Compound; Space group; Theory; Total magnetic moment per atom [μ_B/atom]
SrCuN; P-6m2; r²SCAN; 0.00